Computed values

formula  symmetry  system  functional  γ_surf [J/m^2]  lab value
ω-Ti(101̄0) slab  -  d_slab = 14.5 Å  GGA-PBE  2.41  Ti (P63/mmc): mean surface energy = 1.7 J/m²
hcp Y  P63/mmc  (11-20) surface, 9.0 Å film  MEAM (force field)  1.62  -